Relaxed structures from a DFT study of a neutral Te atom on Ge's site in H-covered Ge(110)

They can include metastable forms and reference structures, such as a clean host or a free molecule. Learned potentials proposed many of the starting structures, and made any amorphous part.

A slab (Ge107H24Te), relaxed in r2SCAN+rVV10 with the first 24 atoms held:
132
Lattice="12.0007 0 0 0 11.3144 0 0 0 32.5" pbc="T T F"
H 0 0.889 6
H 4 0.889 6
H 8.001 0.889 6
H 2 3.354 6
H 6 3.354 6
H 10.001 3.354 6
H 0 6.546 6
H 4 6.546 6
H 8.001 6.546 6
H 2 9.011 6
H 6 9.011 6
H 10.001 9.011 6
Ge 0 0 7.257
Ge 4 0 7.257
Ge 8.001 0 7.257
Ge 2 4.243 7.257
Ge 6 4.243 7.257
Ge 10.001 4.243 7.257
Ge 0 5.657 7.257
Ge 4 5.657 7.257
Ge 8.001 5.657 7.257
Ge 2 9.9 7.257
Ge 6 9.9 7.257
Ge 10.001 9.9 7.257
Ge 0 1.416 9.237
Ge 4 1.416 9.237
Ge 8.001 1.416 9.237
Ge 2 2.827 9.237
Ge 6 2.827 9.237
Ge 10.001 2.827 9.237
Ge 0 7.073 9.237
Ge 4 7.073 9.237
Ge 8 7.073 9.237
Ge 2 8.485 9.237
Ge 6 8.485 9.237
Ge 10.001 8.484 9.237
Ge 0 0 11.231
Ge 4 0 11.23
Ge 8 0 11.231
Ge 2.001 4.243 11.23
Ge 6 4.243 11.23
Ge 10.001 4.243 11.23
Ge 0 5.658 11.231
Ge 4 5.658 11.23
Ge 8 5.658 11.231
Ge 2 9.899 11.231
Ge 6.001 9.899 11.231
Ge 10.001 9.9 11.231
Ge 0 1.415 13.229
Ge 4 1.414 13.228
Ge 8.001 1.415 13.229
Ge 2 2.829 13.228
Ge 6 2.829 13.228
Ge 10.001 2.829 13.228
Ge 0 7.071 13.23
Ge 4 7.07 13.23
Ge 8 7.071 13.23
Ge 2 8.486 13.229
Ge 6 8.486 13.229
Ge 10.001 8.486 13.229
Ge 0.001 0.001 15.228
Ge 8 0.001 15.228
Ge 2.002 4.244 15.226
Ge 5.999 4.244 15.226
Ge 10.001 4.242 15.228
Ge 0 5.658 15.23
Ge 4 5.661 15.232
Ge 8.001 5.658 15.23
Ge 1.999 9.899 15.229
Ge 6.002 9.899 15.229
Ge 10.001 9.9 15.229
Ge 4 11.313 15.226
Ge 0.002 1.413 17.229
Ge 4 1.415 17.223
Ge 7.998 1.413 17.23
Ge 2.001 2.831 17.225
Ge 5.999 2.831 17.226
Ge 10.001 2.826 17.227
Ge 0.003 7.072 17.23
Ge 4 7.067 17.237
Ge 7.998 7.072 17.23
Ge 2.004 8.486 17.227
Ge 5.997 8.486 17.227
Ge 10.001 8.485 17.228
Ge 10.001 4.247 19.221
Ge 2.028 4.274 19.203
Ge 5.972 4.274 19.203
Ge 0.003 5.657 19.231
Ge 7.997 5.657 19.232
Ge 2.006 9.877 19.24
Ge 5.994 9.877 19.241
Ge 10.001 9.899 19.228
Ge 0.009 11.304 19.223
Ge 4 11.298 19.207
Ge 7.991 11.304 19.223
Ge 4 5.727 19.285
Ge 4 1.37 21.219
Ge 8.002 1.407 21.222
Ge 11.999 1.407 21.222
Ge 2.023 2.804 21.156
Ge 5.977 2.803 21.157
Ge 10 2.828 21.212
Ge 0.033 7.107 21.202
Ge 7.967 7.107 21.202
Ge 2.095 8.435 21.219
Ge 5.905 8.435 21.219
Ge 10 8.479 21.221
Ge 4 6.877 21.465
Ge 1.815 4.059 23.233
Ge 6.186 4.057 23.234
Ge 10 4.267 23.181
Ge 8.006 5.68 23.176
Ge 11.994 5.679 23.176
Ge 2.003 9.893 23.175
Ge 5.997 9.893 23.175
Ge 10 9.915 23.185
Ge 0.008 11.286 23.193
Ge 4 11.285 23.211
Ge 7.991 11.285 23.193
Te 4.001 5.267 24.162
H 4 0.899 24.444
H 1.595 3.083 24.41
H 6.408 3.082 24.41
H 2.002 9.02 24.447
H 5.997 9.019 24.447
H 10 9.024 24.444
H -0.001 0.857 24.454
H 8.001 0.857 24.454
H 10 3.394 24.452
H 0.035 6.513 24.471
H 7.966 6.513 24.471
H 3.999 4.081 25.432

A slab (Ge107H24Te), relaxed in r2SCAN+rVV10 with the first 24 atoms held:
132
Lattice="12.0007 0 0 0 11.3144 0 0 0 32.5" pbc="T T F"
H 0 0.889 6
H 4 0.889 6
H 8.001 0.889 6
H 2 3.354 6
H 6 3.354 6
H 10.001 3.354 6
H 0 6.546 6
H 4 6.546 6
H 8.001 6.546 6
H 2 9.011 6
H 6 9.011 6
H 10.001 9.011 6
Ge 0 0 7.257
Ge 4 0 7.257
Ge 8.001 0 7.257
Ge 2 4.243 7.257
Ge 6 4.243 7.257
Ge 10.001 4.243 7.257
Ge 0 5.657 7.257
Ge 4 5.657 7.257
Ge 8.001 5.657 7.257
Ge 2 9.9 7.257
Ge 6 9.9 7.257
Ge 10.001 9.9 7.257
Ge 0 1.416 9.238
Ge 4 1.416 9.237
Ge 8.001 1.415 9.238
Ge 2 2.828 9.238
Ge 6.001 2.828 9.238
Ge 10.001 2.827 9.237
Ge 0 7.073 9.237
Ge 4 7.073 9.236
Ge 8.001 7.073 9.237
Ge 2 8.484 9.236
Ge 6.001 8.484 9.236
Ge 10.001 8.485 9.238
Ge 0 0.001 11.232
Ge 4 0.001 11.23
Ge 8 0.001 11.232
Ge 1.999 4.243 11.233
Ge 6.001 4.243 11.233
Ge 10.001 4.243 11.231
Ge -0.001 5.657 11.23
Ge 4 5.656 11.228
Ge 8.001 5.657 11.23
Ge 2 9.901 11.228
Ge 6 9.901 11.228
Ge 10.001 9.9 11.232
Ge -0.001 1.415 13.23
Ge 4 1.415 13.228
Ge 8.001 1.415 13.231
Ge 2 2.83 13.234
Ge 6 2.83 13.234
Ge 10 2.83 13.229
Ge 4 7.071 13.223
Ge 8.001 7.07 13.229
Ge 12 7.07 13.229
Ge 1.999 8.486 13.224
Ge 6.002 8.486 13.224
Ge 10 8.488 13.231
Ge 4 0.002 15.227
Ge 8.003 0.005 15.232
Ge 11.998 0.005 15.232
Ge 1.996 4.24 15.239
Ge 6.004 4.24 15.239
Ge 10 4.238 15.231
Ge 4 5.651 15.22
Ge 8.002 5.656 15.228
Ge 11.998 5.656 15.228
Ge 1.997 9.905 15.218
Ge 6.003 9.905 15.218
Ge 10 9.9 15.232
Ge 4 1.415 17.227
Ge 8.004 1.411 17.239
Ge 11.996 1.411 17.239
Ge 1.999 2.828 17.245
Ge 6.001 2.828 17.245
Ge 10 2.832 17.237
Ge 4 7.103 17.194
Ge 8.009 7.063 17.23
Ge 11.993 7.063 17.229
Ge 1.983 8.487 17.211
Ge 6.018 8.487 17.211
Ge 10 8.489 17.233
Ge 4 5.596 19.113
Ge 4 0.023 19.237
Ge 10.001 4.227 19.246
Ge 8.005 5.653 19.228
Ge 11.996 5.653 19.228
Ge 2.003 9.927 19.184
Ge 5.997 9.926 19.186
Ge 10.001 9.884 19.245
Ge 8.013 0.011 19.252
Ge 11.988 0.012 19.252
Ge 1.978 4.217 19.27
Ge 6.023 4.217 19.27
Ge 0.019 1.444 21.24
Ge 4.001 1.438 21.223
Ge 7.982 1.444 21.24
Ge 10.001 8.454 21.236
Ge 1.887 8.56 21.201
Ge 6.113 8.559 21.202
Ge 10.001 2.836 21.26
Ge 2.017 2.872 21.317
Ge 5.984 2.872 21.317
Ge 8.01 7.006 21.261
Ge 11.991 7.006 21.26
Te 3.999 6.929 21.43
Ge 4.001 0 23.19
Ge 10.002 4.302 23.21
Ge 0.086 5.576 23.238
Ge 7.916 5.575 23.238
Ge 2.004 9.929 23.217
Ge 5.997 9.928 23.217
Ge 10.001 9.897 23.193
Ge 8.013 11.298 23.195
Ge 11.988 11.298 23.195
Ge 2.061 4.114 23.443
Ge 5.942 4.113 23.444
H 1.409 3.009 24.32
H 6.593 3.007 24.32
H 4 0.887 24.447
H 10.002 3.366 24.436
H 0.003 6.563 24.421
H 7.999 6.563 24.422
H 2.01 8.971 24.419
H 5.991 8.971 24.42
H 8.018 0.841 24.471
H 11.983 0.841 24.471
H 10.001 9.015 24.454
Ge 4.002 5.196 24.629
H 4.001 3.941 25.603

A slab (Ge107H24Te), relaxed in r2SCAN+rVV10 with the first 24 atoms held:
132
Lattice="12.0007 0 0 0 11.3144 0 0 0 32.5" pbc="T T F"
H 0 0.889 6
H 4 0.889 6
H 8.001 0.889 6
H 2 3.354 6
H 6 3.354 6
H 10.001 3.354 6
H 0 6.546 6
H 4 6.546 6
H 8.001 6.546 6
H 2 9.011 6
H 6 9.011 6
H 10.001 9.011 6
Ge 0 0 7.257
Ge 4 0 7.257
Ge 8.001 0 7.257
Ge 2 4.243 7.257
Ge 6 4.243 7.257
Ge 10.001 4.243 7.257
Ge 0 5.657 7.257
Ge 4 5.657 7.257
Ge 8.001 5.657 7.257
Ge 2 9.9 7.257
Ge 6 9.9 7.257
Ge 10.001 9.9 7.257
Ge 4 1.412 9.241
Ge 8.002 1.413 9.239
Ge 11.999 1.413 9.239
Ge 1.999 2.823 9.237
Ge 6.002 2.823 9.237
Ge 10.001 2.828 9.239
Ge 0.002 7.075 9.239
Ge 4 7.079 9.219
Ge 7.999 7.075 9.239
Ge 2 8.489 9.24
Ge 6.001 8.489 9.24
Ge 10.001 8.486 9.24
Ge 4 -0.001 11.241
Ge 8.003 0.001 11.238
Ge 11.998 0.001 11.238
Ge 2.002 4.24 11.228
Ge 5.999 4.24 11.228
Ge 10.001 4.254 11.227
Ge 0.005 5.66 11.233
Ge 4 5.656 11.192
Ge 7.996 5.659 11.233
Ge 1.998 9.899 11.243
Ge 6.003 9.899 11.243
Ge 10.001 9.897 11.239
Ge 4 1.416 13.243
Ge 8.013 1.424 13.232
Ge 11.988 1.424 13.232
Ge 1.996 2.828 13.232
Ge 6.005 2.828 13.232
Ge 10.001 2.849 13.227
Ge 0.002 7.066 13.238
Ge 4 7.066 13.184
Ge 7.998 7.066 13.238
Ge 2.001 8.484 13.246
Ge 5.999 8.484 13.246
Ge 10.001 8.477 13.238
Ge 8.019 0.01 15.23
Ge 11.982 0.01 15.23
Ge 1.993 4.243 15.236
Ge 6.007 4.243 15.236
Ge 4 5.644 15.156
Ge 8.006 5.658 15.247
Ge 11.995 5.658 15.247
Ge 1.987 9.918 15.237
Ge 6.014 9.918 15.237
Ge 10.001 9.888 15.239
Ge 4 11.312 15.242
Ge 10.001 4.232 15.253
Ge 4 7.192 16.995
Ge 1.996 2.799 17.223
Ge 6.004 2.8 17.223
Ge 0.005 7.076 17.248
Ge 7.995 7.076 17.248
Ge 1.986 8.518 17.235
Ge 6.015 8.518 17.235
Ge 4 1.391 17.258
Ge 8.009 1.392 17.259
Ge 11.992 1.392 17.259
Ge 10 2.828 17.268
Ge 10.001 8.491 17.257
Ge 1.835 4.097 19.27
Ge 6.164 4.097 19.27
Ge 10.001 4.256 19.265
Ge 8.013 5.691 19.272
Ge 11.988 5.691 19.272
Ge 2.018 9.869 19.296
Ge 5.983 9.869 19.296
Ge 10.001 9.892 19.271
Ge 0.011 11.299 19.279
Ge 4 11.306 19.272
Ge 7.989 11.299 19.279
Te 4 5.741 19.397
Ge 4 1.397 21.273
Ge 8.022 1.395 21.287
Ge 11.979 1.395 21.287
Ge 1.989 2.792 21.309
Ge 6.011 2.792 21.309
Ge 10 2.836 21.256
Ge 0.01 7.082 21.293
Ge 7.99 7.082 21.293
Ge 10.001 8.49 21.28
Ge 1.981 8.54 21.377
Ge 6.02 8.54 21.377
Ge 4 7.263 21.793
Ge 10 4.246 23.244
Ge 4 0.013 23.28
Ge 8.053 0.033 23.306
Ge 11.947 0.033 23.306
Ge 1.983 4.231 23.281
Ge 6.017 4.231 23.281
Ge 8.005 5.633 23.252
Ge 11.996 5.633 23.252
Ge 10 9.898 23.272
Ge 1.962 9.996 23.322
Ge 6.038 9.996 23.322
Ge 4 5.581 23.524
H 4 0.967 24.492
H 8.146 0.967 24.528
H 11.855 0.967 24.528
H 1.895 3.291 24.501
H 6.105 3.291 24.501
H 10 3.35 24.496
H 8.005 6.527 24.507
H 11.995 6.527 24.507
H 10 8.987 24.515
H 1.97 9.083 24.564
H 6.031 9.083 24.563
H 4 6.172 24.949

A slab (Ge107H24Te), relaxed in r2SCAN+rVV10 with the first 24 atoms held:
132
Lattice="12.0007 0 0 0 11.3144 0 0 0 32.5" pbc="T T F"
H 0 0.889 6
H 4 0.889 6
H 8.001 0.889 6
H 2 3.354 6
H 6 3.354 6
H 10.001 3.354 6
H 0 6.546 6
H 4 6.546 6
H 8.001 6.546 6
H 2 9.011 6
H 6 9.011 6
H 10.001 9.011 6
Ge 0 0 7.257
Ge 4 0 7.257
Ge 8.001 0 7.257
Ge 2 4.243 7.257
Ge 6 4.243 7.257
Ge 10.001 4.243 7.257
Ge 0 5.657 7.257
Ge 4 5.657 7.257
Ge 8.001 5.657 7.257
Ge 2 9.9 7.257
Ge 6 9.9 7.257
Ge 10.001 9.9 7.257
Ge 4 1.412 9.24
Ge 8.003 1.415 9.237
Ge 11.998 1.415 9.237
Ge 1.999 2.823 9.237
Ge 6.001 2.823 9.237
Ge 10.001 2.83 9.239
Ge 0.001 7.073 9.239
Ge 4 7.08 9.22
Ge 8 7.073 9.239
Ge 1.998 8.489 9.241
Ge 6.002 8.489 9.241
Ge 10.001 8.485 9.239
Ge 4 0.005 11.241
Ge 8.004 0.005 11.233
Ge 11.997 0.005 11.233
Ge 2.002 4.236 11.231
Ge 5.999 4.236 11.231
Ge 10.001 4.247 11.234
Ge 0.006 5.653 11.23
Ge 4 5.651 11.188
Ge 7.995 5.653 11.23
Ge 1.996 9.907 11.237
Ge 6.004 9.907 11.237
Ge 10 9.897 11.237
Ge 4 1.418 13.244
Ge 8.007 1.418 13.233
Ge 11.994 1.418 13.233
Ge 1.997 2.834 13.244
Ge 6.003 2.834 13.244
Ge 10 2.839 13.236
Ge 0.007 7.06 13.232
Ge 4 7.077 13.158
Ge 7.993 7.06 13.232
Ge 2 8.489 13.232
Ge 6 8.489 13.232
Ge 10 8.456 13.219
Ge 4 5.676 15.149
Ge 10 4.238 15.25
Ge 8.002 5.657 15.242
Ge 11.999 5.657 15.242
Ge 10 9.847 15.221
Ge 1.99 9.915 15.233
Ge 6.01 9.915 15.233
Ge 8.035 11.289 15.209
Ge 11.966 11.289 15.209
Ge 4 0.008 15.25
Ge 1.997 4.244 15.255
Ge 6.003 4.244 15.255
Ge 4 7.285 17.014
Ge 8.046 1.346 17.225
Ge 11.955 1.346 17.225
Ge 1.937 2.754 17.217
Ge 6.064 2.754 17.217
Ge 8.001 7.071 17.247
Ge 11.999 7.071 17.247
Ge 4 1.412 17.263
Ge 10.001 2.823 17.251
Ge 10 8.494 17.27
Ge 1.945 8.564 17.282
Ge 6.055 8.564 17.282
Te 4 5.093 18.449
Ge 8.004 0 19.275
Ge 11.998 0 19.275
Ge 1.742 4.072 19.289
Ge 6.258 4.072 19.289
Ge 10.001 4.251 19.259
Ge 8.04 5.726 19.297
Ge 11.961 5.726 19.297
Ge 1.996 9.902 19.336
Ge 6.004 9.902 19.336
Ge 10.001 9.895 19.291
Ge 4 11.312 19.258
Ge 4 6.926 21.105
Ge 4 1.413 21.255
Ge 8.017 1.419 21.277
Ge 11.984 1.419 21.277
Ge 10.001 2.852 21.266
Ge 0.031 7.127 21.307
Ge 7.97 7.127 21.307
Ge 2.088 8.473 21.331
Ge 5.913 8.473 21.331
Ge 10.001 8.492 21.292
Ge 1.998 2.821 21.359
Ge 6.003 2.821 21.36
Ge 10.001 4.277 23.238
Ge 0.007 5.648 23.245
Ge 7.994 5.648 23.245
Ge 4 0.019 23.255
Ge 8.016 0.016 23.268
Ge 11.986 0.016 23.268
Ge 2.039 4.308 23.296
Ge 5.962 4.308 23.296
Ge 4 5.759 23.279
Ge 10.001 9.933 23.258
Ge 1.99 9.96 23.26
Ge 6.01 9.96 23.26
H 4 0.969 24.469
H 8.06 0.956 24.489
H 11.942 0.956 24.489
H 1.99 3.381 24.526
H 6.011 3.381 24.526
H 10.001 3.359 24.475
H 8.02 6.548 24.497
H 11.982 6.548 24.497
H 10.001 9.031 24.506
H 1.996 9.088 24.531
H 6.005 9.088 24.531
H 4.001 6.482 24.646

A slab (Ge107H24Te), relaxed in r2SCAN+rVV10 with the first 24 atoms held:
132
Lattice="12.0007 0 0 0 11.3144 0 0 0 32.5" pbc="T T F"
H 0 0.889 6
H 4 0.889 6
H 8.001 0.889 6
H 2 3.354 6
H 6 3.354 6
H 10.001 3.354 6
H 0 6.546 6
H 4 6.546 6
H 8.001 6.546 6
H 2 9.011 6
H 6 9.011 6
H 10.001 9.011 6
Ge 0 0 7.257
Ge 4 0 7.257
Ge 8.001 0 7.257
Ge 2 4.243 7.257
Ge 6 4.243 7.257
Ge 10.001 4.243 7.257
Ge 0 5.657 7.257
Ge 4 5.657 7.257
Ge 8.001 5.657 7.257
Ge 2 9.9 7.257
Ge 6 9.9 7.257
Ge 10.001 9.9 7.257
Ge 4 1.415 9.244
Ge 8.002 1.413 9.242
Ge 11.999 1.413 9.242
Ge 1.998 2.828 9.243
Ge 6.003 2.828 9.243
Ge 10.001 2.829 9.242
Ge 0.004 7.073 9.237
Ge 4 7.08 9.217
Ge 7.997 7.073 9.237
Ge 2 8.489 9.238
Ge 6.001 8.489 9.238
Ge 10.001 8.475 9.232
Ge 4 0 11.244
Ge 2 4.246 11.241
Ge 6 4.246 11.241
Ge 10 4.256 11.233
Ge 0.002 5.664 11.234
Ge 4 5.661 11.199
Ge 7.998 5.664 11.234
Ge 1.997 9.901 11.237
Ge 6.004 9.902 11.237
Ge 10.001 9.879 11.228
Ge 8.015 11.304 11.233
Ge 11.987 11.305 11.233
Ge 4 1.423 13.241
Ge 8.026 1.41 13.225
Ge 11.975 1.411 13.225
Ge 1.982 2.812 13.228
Ge 6.019 2.811 13.227
Ge 10 2.853 13.234
Ge 4.001 7.077 13.18
Ge 8.006 7.066 13.245
Ge 11.995 7.066 13.245
Ge 1.992 8.483 13.24
Ge 6.008 8.483 13.24
Ge 10.001 8.491 13.25
Ge 4.002 5.492 15.001
Ge 8.018 0.022 15.248
Ge 11.982 0.023 15.247
Ge 1.97 4.198 15.235
Ge 6.033 4.197 15.234
Ge 1.986 9.941 15.217
Ge 6.013 9.939 15.217
Ge 4 0.02 15.252
Ge 10.001 4.236 15.262
Ge 0.002 5.657 15.252
Ge 7.999 5.657 15.252
Ge 10 9.896 15.263
Ge 0.001 1.407 17.281
Ge 4 1.412 17.27
Ge 7.999 1.406 17.281
Ge 2.003 2.828 17.277
Ge 5.998 2.828 17.278
Ge 10.001 2.827 17.276
Te 3.996 7.059 17.304
Ge 8.021 7.05 17.272
Ge 11.978 7.052 17.272
Ge 9.999 8.49 17.275
Ge 1.784 8.681 17.275
Ge 6.209 8.674 17.274
Ge 3.999 0.025 19.29
Ge 8.017 0.026 19.315
Ge 11.982 0.028 19.316
Ge 1.971 4.192 19.324
Ge 6.031 4.191 19.325
Ge 10 4.231 19.29
Ge 0.003 5.651 19.287
Ge 7.997 5.65 19.287
Ge 1.988 9.942 19.331
Ge 6.009 9.94 19.33
Ge 10 9.901 19.285
Ge 4.002 5.486 19.593
Ge 3.999 1.425 21.3
Ge 8.028 1.409 21.339
Ge 11.971 1.411 21.339
Ge 1.98 2.81 21.329
Ge 6.019 2.809 21.33
Ge 9.999 2.857 21.321
Ge 8.003 7.066 21.281
Ge 11.997 7.066 21.281
Ge 1.994 8.478 21.299
Ge 6.005 8.478 21.299
Ge 10 8.483 21.279
Ge 4 7.071 21.425
Ge 1.994 4.261 23.291
Ge 6.005 4.261 23.291
Ge 9.999 4.294 23.286
Ge 0.006 5.663 23.272
Ge 7.992 5.664 23.272
Ge 1.994 9.911 23.272
Ge 6.005 9.911 23.272
Ge 10 9.862 23.289
Ge 3.999 11.289 23.26
Ge 8.022 11.27 23.297
Ge 11.979 11.271 23.296
Ge 3.999 5.64 23.397
H 3.999 0.871 24.514
H 1.948 3.356 24.539
H 6.052 3.358 24.54
H 9.999 3.394 24.537
H 0.017 6.587 24.505
H 7.981 6.588 24.505
H 10.001 8.937 24.522
H 2.014 9.002 24.516
H 5.984 9.002 24.516
H 8.021 0.837 24.561
H 11.98 0.836 24.561
H 3.998 6.445 24.715

A slab (Ge107H24Te), relaxed in r2SCAN+rVV10 with the first 24 atoms held:
132
Lattice="12.0007 0 0 0 11.3144 0 0 0 32.5" pbc="T T F"
H 0 0.889 6
H 4 0.889 6
H 8.001 0.889 6
H 2 3.354 6
H 6 3.354 6
H 10.001 3.354 6
H 0 6.546 6
H 4 6.546 6
H 8.001 6.546 6
H 2 9.011 6
H 6 9.011 6
H 10.001 9.011 6
Ge 0 0 7.257
Ge 4 0 7.257
Ge 8.001 0 7.257
Ge 2 4.243 7.257
Ge 6 4.243 7.257
Ge 10.001 4.243 7.257
Ge 0 5.657 7.257
Ge 4 5.657 7.257
Ge 8.001 5.657 7.257
Ge 2 9.9 7.257
Ge 6 9.9 7.257
Ge 10.001 9.9 7.257
Ge 4 1.411 9.245
Ge 8.003 1.412 9.239
Ge 11.998 1.412 9.239
Ge 1.997 2.822 9.239
Ge 6.004 2.822 9.239
Ge 10.001 2.83 9.241
Ge 0.004 7.077 9.236
Ge 4 7.084 9.208
Ge 7.996 7.077 9.236
Ge 1.999 8.492 9.24
Ge 6.001 8.492 9.24
Ge 10.001 8.483 9.239
Ge 1.999 4.24 11.231
Ge 6.001 4.24 11.231
Ge 10 4.271 11.22
Ge 0.007 5.667 11.233
Ge 4 5.651 11.166
Ge 7.994 5.667 11.233
Ge 1.997 9.896 11.247
Ge 6.004 9.896 11.247
Ge 10 9.891 11.238
Ge 4 11.311 11.244
Ge 8.007 11.312 11.235
Ge 11.994 11.312 11.235
Ge 8.034 1.44 13.212
Ge 11.967 1.44 13.212
Ge 1.99 2.814 13.23
Ge 6.01 2.814 13.23
Ge 10 2.882 13.222
Ge 4 7.053 13.154
Ge 8.003 7.072 13.241
Ge 11.998 7.072 13.241
Ge 4 1.406 13.251
Ge 1.997 8.484 13.256
Ge 6.003 8.484 13.256
Ge 10 8.492 13.251
Ge 4 5.443 15.015
Ge 8.045 0.067 15.228
Ge 11.956 0.067 15.228
Ge 8.003 5.66 15.248
Ge 11.998 5.66 15.248
Ge 1.938 9.974 15.218
Ge 6.062 9.974 15.218
Ge 4 0.002 15.265
Ge 1.943 4.165 15.278
Ge 6.058 4.165 15.278
Ge 10.001 4.236 15.27
Ge 10.001 9.908 15.253
Te 4 7.626 16.466
Ge 4 1.414 17.263
Ge 8.006 1.412 17.28
Ge 11.995 1.412 17.28
Ge 1.995 2.822 17.329
Ge 6.006 2.822 17.329
Ge 10.001 2.833 17.291
Ge 8.044 7.009 17.297
Ge 11.957 7.009 17.297
Ge 10.001 8.487 17.267
Ge 1.741 8.662 17.293
Ge 6.259 8.662 17.293
Ge 4.001 5.809 19.079
Ge 4 0.008 19.273
Ge 8.017 0.002 19.294
Ge 11.984 0.002 19.294
Ge 10.001 4.231 19.298
Ge 2.087 4.264 19.313
Ge 5.914 4.264 19.313
Ge 0.028 5.604 19.305
Ge 7.973 5.604 19.305
Ge 10.001 9.878 19.287
Ge 1.996 9.912 19.369
Ge 6.005 9.912 19.369
Ge 4 1.406 21.284
Ge 8.006 1.4 21.301
Ge 11.995 1.4 21.301
Ge 1.993 2.812 21.276
Ge 6.008 2.812 21.276
Ge 10.001 2.813 21.295
Ge 4 6.966 21.263
Ge 0.006 7.054 21.274
Ge 7.995 7.054 21.274
Ge 2.032 8.43 21.319
Ge 5.969 8.43 21.319
Ge 10.001 8.455 21.276
Ge 0.009 5.624 23.249
Ge 7.992 5.624 23.249
Ge 4 11.28 23.249
Ge 2.003 4.229 23.262
Ge 5.998 4.229 23.262
Ge 10.001 4.254 23.258
Ge 4 5.619 23.298
Ge 2.004 9.892 23.267
Ge 5.997 9.892 23.267
Ge 10.001 9.871 23.258
Ge 8.008 11.261 23.258
Ge 11.994 11.261 23.258
H 8.016 0.847 24.508
H 11.986 0.847 24.509
H 4 0.875 24.493
H 1.96 3.329 24.513
H 6.041 3.329 24.513
H 10.001 3.353 24.509
H 0.008 6.531 24.495
H 7.992 6.531 24.495
H 2.008 9.009 24.53
H 5.993 9.009 24.53
H 10.001 8.956 24.497
H 4 6.469 24.587

A slab (Ge107H24Te), relaxed in r2SCAN+rVV10 with the first 24 atoms held:
132
Lattice="12.0007 0 0 0 11.3144 0 0 0 32.5" pbc="T T F"
H 0 0.889 6
H 4 0.889 6
H 8.001 0.889 6
H 2 3.354 6
H 6 3.354 6
H 10.001 3.354 6
H 0 6.546 6
H 4 6.546 6
H 8.001 6.546 6
H 2 9.011 6
H 6 9.011 6
H 10.001 9.011 6
Ge 0 0 7.257
Ge 4 0 7.257
Ge 8.001 0 7.257
Ge 2 4.243 7.257
Ge 6 4.243 7.257
Ge 10.001 4.243 7.257
Ge 0 5.657 7.257
Ge 4 5.657 7.257
Ge 8.001 5.657 7.257
Ge 2 9.9 7.257
Ge 6 9.9 7.257
Ge 10.001 9.9 7.257
Ge 4 1.421 9.241
Ge 8.021 1.417 9.232
Ge 11.98 1.417 9.232
Ge 1.986 2.813 9.23
Ge 6.015 2.813 9.23
Ge 10.001 2.847 9.24
Ge 4 7.086 9.209
Ge 8.008 7.066 9.247
Ge 11.994 7.066 9.247
Ge 1.989 8.484 9.246
Ge 6.011 8.484 9.246
Ge 10.001 8.492 9.25
Ge 4 5.496 11.031
Ge 4 0.018 11.248
Ge 8.022 0.024 11.242
Ge 11.98 0.024 11.242
Ge 1.967 4.197 11.235
Ge 6.033 4.197 11.235
Ge 1.983 9.943 11.215
Ge 6.018 9.944 11.214
Ge 10.001 4.236 11.257
Ge 0 5.657 11.251
Ge 8 5.657 11.251
Ge 10.001 9.893 11.26
Ge 4 1.408 13.267
Ge 8.005 1.404 13.273
Ge 11.997 1.403 13.273
Ge 1.999 2.821 13.271
Ge 6.001 2.821 13.271
Ge 10.001 2.831 13.272
Ge 8.026 7.049 13.271
Ge 11.976 7.049 13.271
Te 4.001 7.068 13.29
Ge 10.001 8.485 13.271
Ge 1.774 8.68 13.266
Ge 6.229 8.681 13.266
Ge 4 0.016 15.287
Ge 8.021 0.02 15.304
Ge 11.98 0.02 15.304
Ge 1.964 4.185 15.315
Ge 6.036 4.186 15.315
Ge 10 4.232 15.289
Ge 0.002 5.651 15.29
Ge 7.998 5.652 15.29
Ge 1.984 9.938 15.325
Ge 6.016 9.939 15.325
Ge 10.001 9.892 15.283
Ge 4 5.459 15.573
Ge 4 1.417 17.299
Ge 8.027 1.403 17.328
Ge 11.974 1.403 17.328
Ge 1.98 2.805 17.322
Ge 6.02 2.805 17.322
Ge 10.001 2.848 17.315
Ge 8.005 7.062 17.297
Ge 11.996 7.062 17.296
Ge 1.994 8.477 17.301
Ge 6.006 8.477 17.301
Ge 10.001 8.484 17.294
Ge 4 7.068 17.376
Ge 2.001 4.244 19.304
Ge 5.999 4.244 19.304
Ge 10.001 4.257 19.31
Ge 0.004 5.664 19.31
Ge 7.996 5.664 19.31
Ge 1.998 9.888 19.309
Ge 6.002 9.888 19.309
Ge 10.001 9.865 19.321
Ge 4 11.304 19.292
Ge 8.014 11.292 19.315
Ge 11.988 11.292 19.315
Ge 4 5.662 19.369
Ge 4 1.409 21.286
Ge 8.003 1.407 21.301
Ge 11.998 1.407 21.3
Ge 1.999 2.821 21.294
Ge 6.002 2.821 21.294
Ge 10.001 2.825 21.294
Ge 0.007 7.066 21.314
Ge 7.993 7.066 21.314
Ge 2.002 8.487 21.32
Ge 5.999 8.487 21.32
Ge 10.001 8.466 21.321
Ge 4 7.07 21.373
Ge 2.001 4.234 23.282
Ge 6 4.234 23.282
Ge 10.001 4.246 23.273
Ge 0.005 5.623 23.278
Ge 4 5.62 23.332
Ge 7.996 5.623 23.278
Ge 1.999 9.93 23.283
Ge 6.002 9.929 23.283
Ge 10.001 9.913 23.283
Ge 4 11.31 23.27
Ge 8.006 11.306 23.284
Ge 11.995 11.306 23.284
H 4 0.906 24.514
H 8.016 0.888 24.537
H 11.986 0.889 24.537
H 1.985 3.322 24.525
H 6.016 3.322 24.525
H 10.001 3.346 24.524
H 0.005 6.519 24.533
H 7.996 6.519 24.533
H 2.005 9.033 24.537
H 5.995 9.033 24.537
H 10.001 9.026 24.543
H 4 6.465 24.621
